DFT (LDA) run on cerium-doped Pca2_1 HfO2 (12.5% of cation sites) with the dopants filling neighbouring cation planes perpendicular to the polar c axis successively, unstressed Hf28Ce4O64 supercell, single-domain, long axis labelled 1, positive 3 along the polarization relative to the fluorite parent phase (remark: not checked against measurements) finished: 33 component of the piezoelectric strain tensor d = -3.0 pm/V, 31 component of the piezoelectric strain tensor d = -0.6 pm/V, 32 component of the piezoelectric strain tensor d = -2.2 pm/V, 15 component of the piezoelectric strain tensor d = -0.3 pm/V, 24 component of the piezoelectric strain tensor d = 7.5 pm/V, effective d33,f of a film clamped by its substrate, along c = -4.07 pm/V
HSE06 (partly with r2SCAN force constants) + T-matrix and Boltzmann transport run on zinc blende aluminium arsenide, Ta atom occupying an Al lattice site, RTA at 300 K, 1×10^20 uncharged defects per cm³, each with 2 unpaired electrons (remark: the same calculation in r2SCAN missed its lab check; leaves out scattering by the defect's spin or reorientation) finished: phonon frequency f_50 at 50% of the accumulated κph = 2.7 THz, phonon mean free path at 50% cumulative thermal conductivity = 100 nm
DFT (r2SCAN) run on one carbon atom introduced into the amorphous Ta36Si14N50 structure, in one cell, at the highest saddle of the easiest endless path, with nearby atoms N 1.42, Si 1.83, Ta 2.10, Ta 2.11, Ta 2.26 Å away, without zero-point energy (remark: not checked against measurements; for H in metallic glasses such barriers are mostly above the measured ones; a learned potential made the glass) finished: activation energy of permeation (per atom, from diamond) = 2.86 eV
hybrid DFT (HSE06) run on diamond cubic Si (Fd-3m), Au on Si's site next to C on Si's site, charge -1, spin 1, about C3v symmetry, nucleus: C with 3 Si at 1.92 Å and 1 Au at 2.26 Å, part of the defect, 2.26 Å from the atom with the most spin finished: smallest-magnitude principal component of the carbon-13 HFC tensor = -4.08 MHz, intermediate-magnitude principal value of the ¹³C hyperfine tensor = -4.08 MHz, largest-magnitude principal component of the carbon-13 HFC tensor = -8.08 MHz, core-polarization correction to the ¹³C Fermi-contact hyperfine coupling = -0.68 MHz
RPBE//rev-vdW-DF2 run on step in which adsorbed N2H4 and adsorbed O react to give adsorbed NH2NH and adsorbed OH on Ru(10-15) (remark: not checked against measurements) finished: reaction energy for separately adsorbed reactants and products = -0.07 eV
rev-vdW-DF2//r2SCAN+rVV10 run on bare (10-10) surface of wurtzite ZnO, reaction Zn* + 2 Hdmae(g) → Zn vacancy holding 2 H + Zn(dmae)2(g) (dmae = 2-dimethylaminoethoxide) at a top Zn atom (originally bonded to 3 O), surface area of 1.34 nm² per cell (remark: r2SCAN+rVV10 missed its lab check on which materials etch) finished: energy of the overall reaction per atom removed = -0.28 eV
transition-state theory on r2SCAN+rVV10 run on amorphous silicon nitride with excess silicon and 13 at.% incorporated H (SiN:H, simulated as Si52N56H16), reaction Si-N + H2 → Si-H + H-N of one molecule with one Si-N bond, at one 1.79 Å bond picked as typical, with the attacked Si bonded to 1 H, 2 N and 1 Si, and the leaving N to 3 Si at angles of 108° and 115° to the bond (remark: not checked against measurements; the glass is a bond-switching model; other bonds change too; may be several orders of magnitude too high; no tunnelling or back reaction) finished: log10(k/s⁻¹) at 25 °C, with the molecule already next to the bond = -20.1, log10 of the reaction rate per bond in s⁻¹ at 25 °C, in equilibrium with the gas at 1 bar = -37.2
DFT (r2SCAN) run on pararammelsbergite (nickel diarsenide), relaxed using the r2SCAN functional, a the shortest axis and c the longest finished: average Fermi velocity = 4.03 ×10⁵ m/s
r2SCAN + Landauer transport run on S at the Σ9 (221)[1-10] symmetric tilt boundary in face-centred cubic Cu, substitutional at Cu site, 1.3 solute atoms/nm² (remark: this method missed its lab check on pure metals' clean boundaries) finished: solute contribution to the specific grain boundary resistance = 0.147 fΩ m², specific resistance (resistance × area) = 0.396 fΩ m², average electron reflection coefficient = 31.1 %, Landauer conductance per unit area = 0.7853 ×10¹⁵ S/m²
DFT (r2SCAN) run on amorphous In-Zn mixed oxide with a molar In-to-Zn ratio of 1:1, Zn atom (bonded to 4 O at 1.90 to 2.13 Å), defect-free, melt-quenched sample 3 (remark: such values missed their lab check; a learned potential made the glass) finished: ⁶⁷Zn quadrupolar coupling constant C_Q = 24.2 MHz, η (EFG) = 0.68
r2SCAN-D4//ωB97X-D3(BJ) run on gaseous MoO2Cl, name: chlorodioxomolybdenum (remark: not checked against measurements) finished: vertical ionisation energy (VIE) = 9.51 eV, IE_ad = 9.22 eV, EA_v = 1.97 eV
B3LYP-D4/C-PCM with 12 explicit outer waters run on [Ga(H2PO4)2(H2O)4]⁺(aq), octahedral, singlet, ligand bound by 2 phosphoryl O, protonated at phosphoryl O ×4; ligand, in any protonation state: phosphate finished: mean coordination bond length ⟨Ga–O(phosphoryl)⟩ = 1.946 angstrom, ⟨r(Ga–OH2)⟩ = 2.029 angstrom, number of hydrogen bonds donated to outer-sphere water molecules = 9, number of hydrogen bonds donated to the solute by outer-shell water molecules = 6